First-principles data

- reduced-density amorphous InGaZnO₄ (ρ = 4.75 g cm⁻³), In atom (neighbours O at 2.09, 2.09, 2.14, 2.19 and 2.27 Å; nearest metal Zn at 2.90 Å; 4.08 Å from the defect) at an O vacancy holding one H (charge 0; as H on metal; the missing O was bonded to 2 In and 1 Ga; nearest metals Ga at 1.7 Å, In at 1.9 Å, Ga at 3.3 Å, In at 3.4 Å and Zn at 3.7 Å): LAK on r2SCAN geometries (remark: a learned potential made the glass; this form is never the stable one in HSE06) net s spin on the atom (in its PAW sphere) 0.008 electrons, net p spin on the atom (in its PAW sphere) 0.006 electrons, net d spin on the atom (in its PAW sphere) 0.002 electrons